{"compound": "a Si dangling bond (backed by three Si) near the interface of Al2O3 on Si(001)", "system": "0.5 Å into the Si from interface 2, the lower (001) face of Si against Al2O3, total charge 0, reaction: Si• + HF → Si-F + H", "method": "LC-ωPBE", "remark": "one path at one site in one model; the released atom ends up bonded, not free; an end point may not be fully relaxed; the path dips below its start; not checked against measurements", "relative energy of the initial state (zero: separated neutral dangling bond and HF gas molecule) [eV]": -0.24}
{"compound": "adsorbate-free Si(100) with tilted dimers in a p(2×2) arrangement", "system": "band of the Hf-Cl stretch of Cl bonded to Hf (the higher in wavenumber of 2 such; one mode per cell) at the reacting site after the step HfCl4 → HfCl3* + Cl*, in-plane cell area of 1.2 nm²", "method": "r2SCAN+rVV10", "remark": "the product may have lower forms", "mean internuclear distance r of the bonds taking part in the stretch [Å]": 2.298, "Cartesian force constant of the bonded pair projected onto the bond axis [eV/Å²]": 16.0}
{"compound": "a-In2O3 containing one V_O", "system": "180-atom supercell, sample 4, EF at the CBM, referenced to ½O2", "method": "DD-PBE0", "remark": "a learned potential made the glass; not checked against measurements; the highest saddle's energy is only estimated", "combined formation (lowest) and long-range migration energy, E_f + Eb, in the +2 charge state [eV]": 2.63}
{"compound": "methyl-terminated amorphous SiO2 with residual OH (2.8 Si-CH3 and 1.4 OH per nm²), a model of SiOCH", "system": "tetrakis(dimethylamido)titanium adsorbed, A = 1.45 nm² per cell", "method": "r2SCAN+rVV10", "remark": "one patch of a glass that a learned potential made; the slab may have a lower form", "supercell dipole moment change due to adsorption, positive when the positive end points to the vacuum [e Å]": 0.42, "ZPE correction to E_ads [eV]": 0.05, "entropy of adsorption in the harmonic approximation at 250 °C and 1 bar [J/(mol K)]": -218}
{"compound": "Ge(100)-(2×1), with one F on each dimer atom", "system": "etch step (*Ge)GeF3 + HF(g) → *GeH + GeF4(g) (HF breaking the last Ge-Ge back bond; once the site has reacted with 2 F2), 1.28 nm² cell", "method": "r2SCAN+rVV10", "change in the slab's outward dipole per simulation cell on going from the unreacted surface to the saddle point [e Å]": 0.05, "q_Hirshfeld(reacting F, TS) [e]": -0.10, "q_Hirshfeld(reacting H, TS) [e]": 0.05}
{"compound": "C–O cleavage step CO(a) → C(a) + O(a) on the Ru(0001) facet precovered by CO at a surface density of 5.9 per nm²", "system": "in-plane cell area 1.02 nm²", "method": "optB88-vdW//rev-vdW-DF2", "remark": "the same calculation in rev-vdW-DF2 missed its lab check on clean surfaces' barriers; any barrier to entering the layer is left out", "TS energy vs. gas-phase reactant [eV]": 0.26}
{"compound": "amorphous Si3N4 with 4.3 NH2 and 4.3 NH per 100 Å² of surface", "system": "reaction Ru(tmm)(CO)3 → Ru(tmm)(CO)2* + CO (Ru(tmm)(CO)3 = tricarbonyl(trimethylenemethane)ruthenium) at a full inhibitor layer of pivalic acid (bound by tBuCOOH + NH2* → C5H9O2* + NH3; 3.4 per nm²), less one molecule per cell,, 1.16 nm² surface unit cell, gas-phase pressure of 10 Pa", "method": "transition-state theory on ωB97M-V//r2SCAN+rVV10", "remark": "not checked against measurements; an unconfirmed saddle; its edge-sharing tetrahedra may be unusually reactive; one patch of a glass that a learned potential made; the slab has a lower form; with estimated vibrations", "log10 of net reaction events per site per second at 150 °C, disregarding competing reactions": -22.7, "log10 of net reaction events per site per second at 250 °C, disregarding competing reactions": -18.4, "log10 of net reaction events per site per second at 350 °C, disregarding competing reactions": -15.5}
{"compound": "fluorinated (-111) surface of monoclinic HfO2 with 18.3 F atoms per nm²", "system": "surface Hf atom (bonded to 5 F and 2 O, and to N of the adsorbate; 1.0 Å below the adsorbate-free surface's top heavy atom) beside intact adsorbed Hf(NMe2)4, areal coverage of 0.76 per square nanometer", "method": "r2SCAN ΔSCF on r2SCAN+rVV10 geometries", "remark": "its lab check passed, but had no case like this; the surface is metastable, as it has a lower form; a bond of the surface opens; less sure for a transition metal in a compound", "ΔBE_initial(Hf 4f7/2) vs. substrate peak [eV]": 1.20}
{"compound": "an intermediate of the gas-phase ligand exchange AlF3 + AlI3 → AlF2I + AlFI2", "system": "singlet, with both the old and the new bonds", "method": "ωB97X-D3(BJ)", "aluminum–fluorine distance for the bond that the reaction forms [Å]": 1.81, "Mayer bond order for the aluminum–fluorine bond established in the course of the reaction": 0.60}
{"compound": "Ti(C6H6)2* on γ-TiAl(110) with Al termination", "method": "rev-vdW-DF2", "remark": "this method missed its lab check on binding energies", "harmonic-oscillator adsorption free energy at 10 Pa, 200 °C [eV]": 0.55, "harmonic-oscillator adsorption free energy at 10 Pa, 300 °C [eV]": 0.80, "harmonic-oscillator adsorption free energy at 10 Pa, 400 °C [eV]": 1.05}
{"compound": "amorphous 2:2:1 indium-gallium-zinc oxide", "system": "O atom (bonded to 3 In and 1 Ga; to 2 In and 1 Ga without the defect; 2.56 Å from the defect) at interstitial H (charge -1; as a hydroxyl; nearest metals Ga at 2.4 Å, In at 2.6 Å, In at 2.7 Å, In at 3.2 Å and In at 3.2 Å)", "method": "r²SCAN", "remark": "not checked against measurements; a learned potential made the glass; metals trap two of the electrons, and in HSE06 such forms are almost never as stable as charge +1; includes a lasting rearrangement of the glass; without the cell's charged background, about 0.2 eV higher per unit of positive charge; with the core hole its sign may differ", "initial-state oxygen 1s core-electron binding energy minus its mean value in the film without defects [eV]": -0.42, "ΔEB(O 1s, initial state) with respect to the same site in the defect-free cell [eV]": -0.24}
{"compound": "gas-phase dissociative electron attachment e⁻ + Ta(NtBu)H → Ta(NtBu) + H⁻", "method": "r2SCAN-D4//ωB97X-D3(BJ)", "remark": "not checked against measurements; a ground state's spin is unsure; lacks the spin-orbit correction", "reaction threshold energy from thermochemistry at 0 K [eV]": 2.28}